DFT results

## ScInGa2O6 (space group R3), (1,1) superlattice
GGA-PBEsol results
mass density: 6.050 g cm⁻³
average distance from each atom to its closest neighbor: 1.970 angstrom
unit-cell edge length a: 5.221 angstrom
cell parameter along the c axis: 13.79 angstrom
mean In–neighbor distance (6 nearest neighbors): 2.181 angstrom
mean Sc–neighbor distance (6 nearest neighbors): 2.118 angstrom

## TiSnSe2S2 (space group P3m1), (4,4) superlattice
PBE+D3(BJ) results
mass density: 4.875 g cm⁻³
average distance from each atom to its closest neighbor: 2.559 angstrom
unit-cell edge length a: 3.604 angstrom
cell parameter along the c axis: 23.54 angstrom
mean S–neighbor distance (3 nearest neighbors): 2.517 angstrom
mean Se–neighbor distance (3 nearest neighbors): 2.618 angstrom

## AgAlSeS (space group I212121), (1,1) superlattice
GGA-PBEsol results
mass density: 4.584 g cm⁻³
average distance from each atom to its closest neighbor: 2.361 angstrom
unit-cell edge length a: 5.683 angstrom
cell length b: 5.841 angstrom
cell parameter along the c axis: 10.73 angstrom
mean Se–neighbor distance (4 nearest neighbors): 2.506 angstrom

## ordered Hf0.25Zr0.25Ti0.5Si0.5Ge0.5 (space group Pm), (2,2) superlattice
r²SCAN results
mass density: 7.082 g cm⁻³
average distance from each atom to its closest neighbor: 2.576 angstrom
unit-cell edge length a: 6.812 angstrom
cell length b: 3.758 angstrom
cell parameter along the c axis: 10.39 angstrom
interaxial angle β in the conventional cell: 90.25 deg

## PdPtSi2 (space group P21/m), (3,3) superlattice
GGA-PBEsol results
mass density: 10.08 g cm⁻³
average distance from each atom to its closest neighbor: 2.425 angstrom
unit-cell edge length a: 5.963 angstrom
cell length b: 3.550 angstrom
cell parameter along the c axis: 16.70 angstrom
interaxial angle β in the conventional cell: 90.04 deg

## ordered Sn0.5Ge0.5Se (space group Cm)
GGA-PBE results
mass density: 5.585 g cm⁻³
average distance from each atom to its closest neighbor: 2.750 angstrom
unit-cell edge length a: 7.445 angstrom
cell length b: 4.119 angstrom
cell parameter along the c axis: 13.84 angstrom
interaxial angle β in the conventional cell: 101.8 deg

## CoPdBiAs (space group Pmm2)
r²SCAN results
mass density: 10.33 g cm⁻³
average distance from each atom to its closest neighbor: 2.522 angstrom
unit-cell edge length a: 3.818 angstrom
cell length b: 5.531 angstrom
cell parameter along the c axis: 6.841 angstrom
mean Bi–neighbor distance (6 nearest neighbors): 2.706 angstrom

## ordered Hf0.5Ti0.5Ge (space group Pmma)
GGA-PBEsol results
mass density: 9.092 g cm⁻³
average distance from each atom to its closest neighbor: 2.681 angstrom
unit-cell edge length a: 7.568 angstrom
cell length b: 3.793 angstrom
cell parameter along the c axis: 4.729 angstrom
mean Hf–neighbor distance (12 nearest neighbors): 2.914 angstrom